First-principles data

Formula & Space group & Method & Result \\
\hline
Ta2Ru6C & Fm-3m, cubic & DFT-r2SCAN & elastic constant (C11) 474 GPa; elastic constant (C12) 229 GPa; elastic constant (C44) 206 GPa \\
barium orthoborate & Pnnm, orthorhombic & DFT-r2SCAN & elastic constant (C11) 96.5 GPa; elastic constant (C12) 51.2 GPa; elastic constant (C13) 66.5 GPa; elastic constant (C22) 110 GPa; elastic constant (C23) 39.8 GPa; elastic constant (C33) 104 GPa \\
BaMo2(P2O7)2 & C2/c & r2SCAN+U & elastic constant (C46) 11.3 GPa \\
La6MnSn2S14 & P3 & DFT-r2SCAN & elastic constant (C11) 101 GPa; elastic constant (C12) 36.5 GPa; elastic constant (C13) 48.1 GPa; elastic constant (C33) 70.2 GPa; elastic constant (C44) 35.8 GPa; elastic constant (C14) -2.9 GPa \\
Bi2PdAuO6 & P2_1/c, monoclinic & DFT-r2SCAN & elastic constant (C11) 148 GPa; elastic constant (C12) 109 GPa; elastic constant (C13) 59.6 GPa; elastic constant (C22) 158 GPa; elastic constant (C23) 83.8 GPa; elastic constant (C33) 92.1 GPa \\
BiCoF6 & P-1, triclinic & r2SCAN+U & elastic constant (C24) 15.9 GPa; elastic constant (C25) -10.4 GPa; elastic constant (C26) -1.8 GPa; elastic constant (C34) 0.2 GPa; elastic constant (C35) -1.1 GPa; elastic constant (C36) -0.1 GPa \\
Y3Rh4Ga2 & C2/m, monoclinic & DFT-r2SCAN & elastic constant (C44) 42.7 GPa; elastic constant (C55) 32.8 GPa; elastic constant (C66) 33.0 GPa; elastic constant (C15) -0.8 GPa; elastic constant (C25) 4.9 GPa; elastic constant (C35) 11.6 GPa \\
calcium pyroniobate & C2/m, monoclinic & DFT-r2SCAN & elastic constant (C46) 13.1 GPa \\
C8H8ClCuN2 & P-1, triclinic & r2SCAN+rVV10 & elastic constant (C24) 4.4 GPa; elastic constant (C25) 4.9 GPa; elastic constant (C26) 10.9 GPa; elastic constant (C34) -0.7 GPa; elastic constant (C35) 0.7 GPa; elastic constant (C36) 0.6 GPa \\
Ba2YMn3O7 & Pmmm, orthorhombic & r2SCAN+U & elastic constant (C44) 62.7 GPa; elastic constant (C55) 52.9 GPa; elastic constant (C66) 102 GPa \\
Bi3Te & Pmm2, orthorhombic & r2SCAN+rVV10 & elastic constant (C11) 61.5 GPa; elastic constant (C12) 18.5 GPa; elastic constant (C13) 55.9 GPa; elastic constant (C22) 102 GPa; elastic constant (C23) 16.1 GPa; elastic constant (C33) 57.7 GPa \\
CaYNi2 & Amm2 & DFT-r2SCAN & elastic constant (C11) 96.1 GPa; elastic constant (C12) 43.6 GPa; elastic constant (C13) 44.1 GPa; elastic constant (C22) 87.5 GPa; elastic constant (C23) 42.9 GPa; elastic constant (C33) 65.6 GPa \\